DFT results

| compound | space group | method | result |
|---|---|---|---|
| Ca2BiCl | P63/mmc, #194 | r2SCAN | cell volume per atom 31.1 Å3/atom |
| BiAlO3 | P212121, #19 | r2SCAN | formation energy from the elements -2.19 eV/atom |
| MgInN | P4/nmm, #129 | r2SCAN | magnetic moment per atom 0.00 μ_B/atom |
| Ti5Cu8Ga3 | Pm-3m | r2SCAN | shear modulus 45 GPa; Young's modulus 121 GPa |